1. RbGaTe2 in I4/mcm: rVV10 electron band mass 0.27 m_e
2. Br₄ORbTa in C2: DFT (PBEsol) (remark: doubtful) electron band mass 1.16 m_e
3. Cu₂LuO₂ScSe₂ in P4mm: PBEsol+U+D3(BJ)-ATM electron band mass 1.50 m_e
4. O₆PbSnSr₂ in Cm: vdW-DF electron band mass 0.35 m_e
5. K₂LiSb in R3m: HSE06 hybrid DFT electron band mass 0.17 m_e
6. HfZr2S2Se4 in P3m1: DFT-LDA (remark: doubtful: the gap is so narrow that the bands may be inverted) electron band mass 0.49 m_e
7. In₂P₄SnZn in I-42m: r2SCAN meta-GGA electron band mass 0.09 m_e
8. Mg₂Pb₃S₃Se₂ in R-3m: optB88-vdW electron band mass 0.30 m_e
9. CsK2YNb2O8 in P-3m1: mTASK electron band mass 1.26 m_e
10. ordered Ba₀.₂₅Sr₀.₇₅S in P4/mmm: DFT (PBEsol) (remark: doubtful) electron band mass 0.42 m_e
11. BGa₄Sb₅ in Imm2: HSE06 hybrid DFT (remark: doubtful) electron band mass 0.07 m_e
12. AsBa₄Cl₅ in Immm: optB86b-vdW electron band mass 0.49 m_e
13. CsLaMo₂O₈ in P-3m1: DFT (PBEsol) electron band mass 1.35 m_e
14. Cu3VS3Te in R3m: r2SCAN meta-GGA electron band mass 1.70 m_e
15. Cu₂HgS₃SeSi in Cm: HSE06 hybrid DFT electron band mass 0.19 m_e
16. MgO₇Sb₂Zn in C2: PBEsol+D3(BJ) electron band mass 0.30 m_e